ZrTiFe₄Zn₄₀ in F-43m / HSE06 hybrid DFT / heat of formation: 0.0 eV/atom
Mg3Y3Rh2Zn in P-62m / r2SCAN meta-GGA / heat of formation: -0.5 eV/atom
Nb₂Rh₉Zn in P4/mmm / TPSS (remark: doubtful: it includes the strain energy of another functional's geometry) / heat of formation: -0.4 eV/atom
Y2Al3 in Cmcm / DFT (PBEsol) / heat of formation: -0.5 eV/atom
TlSe-type InGaTe2 in I4/mcm / DFT (PBEsol) / heat of formation: -0.3 eV/atom
LaYGa2O6 in R32 / WC / heat of formation: -2.7 eV/atom
Sn₄SbP₂ in R-3m / r2SCAN meta-GGA / heat of formation: 0.0 eV/atom
ScCoPdAl in F-43m / r2SCAN meta-GGA (remark: doubtful: it includes the strain energy of another functional's geometry) / heat of formation: -0.7 eV/atom